formula & symmetry & case & functional & result & expt. \\
\hline
Mo6PbSn & Pm-3 & biaxial ε∥ = -0.75%, (001) plane & GGA-PBEsol & volume 16.3 Å³/atom & - \\
MoS2Se4Sn2 & P3m1 & under an applied pressure of 1.5 GPa & r2SCAN+rVV10 & lattice constant a 3.618 Å; lattice constant c 17.73 Å; density 5.891 g/cm³; mean distance to the nearest neighbour 2.590 Å; shortest distance from Sn to its first shell of neighbours 2.562 Å; longest distance from Sn to its first shell of neighbours 2.653 Å & - \\
CsCl-type quicklime & - & - & mTASK & calculated smallest direct gap 4.939 eV & CaO (phase not stated): smallest direct gap 6.88 eV (2 K, at X) \\
AuBa2FO2 & R-3m & - & DD-r2SCANH & calculated smallest direct gap 4.828 eV & - \\